CuNb₂O₆ (space group P1̄), at 600 kelvin by r2SCAN meta-GGA => frequency at 50% cumulative lattice thermal conductivity 80 cm^-1, frequency at 90% cumulative lattice thermal conductivity 347 cm^-1